DFT results

Task: estimate the PBEsol on rescaled r2SCAN geometries (VASP) result for Si replacing P at the coherent twin interface with (111) twin plane in cubic BP (F-43m) (a rotation twin, charge -1) (remark: not checked against measurements; uncertain by about 0.005 eV from the potential step across the fault).
Answer: dopant segregation energy at the site closest to the fault plane, taken from the side of the polar fault with the lower dopant energy, negative values meaning segregation is favored -0.057 eV

Q: What does r2SCAN meta-GGA give for Zr replacing W at the coherent twin interface with (112) twin plane in cubic W (Im-3m) (remark: not checked against measurements)?
A: The E_seg at the site nearest the fault plane, negative for binding is -0.113 eV.

Task: estimate the rev-vdW-DF2 result for Ni in place of one Si atom 0.6 Å below the Ni-terminated δ-Ni2Si(100) surface (axes b < a < c) (remark: this method missed its lab check on pure metals).
Answer: impurity segregation energy, E(this site) − E(same site type 3.5 Å deep) 0.28 eV

Task: estimate the HSE06 on r2SCAN geometries result for substitutional Ag on the Zn site at the (10-10) IDB* in hexagonal ZnO (P63mc) (charge -1) (remark: not checked against measurements).
Answer: E_seg at the site nearest the fault plane, negative for binding -0.128 eV